DFT results

Within r²SCAN+U, MnNiCaO4 (space group Pmc2_1, orthorhombic) is found to have an average linear thermal expansion coefficient at 300 K from r2SCAN+U in the full quasi-harmonic approximation of 9.6 10⁻⁶/K and a fraction of the positive contribution to thermal expansion canceled by modes with negative Grüneisen parameters at 300 K (r2SCAN+U) of 0.00 %.

Within r²SCAN+U, α-CoSO4 is found to have an average linear thermal expansion coefficient at 300 K from r2SCAN+U in the full quasi-harmonic approximation of 8.8 10⁻⁶/K and a fraction of the positive contribution to thermal expansion canceled by modes with negative Grüneisen parameters at 300 K (r2SCAN+U) of 8 %.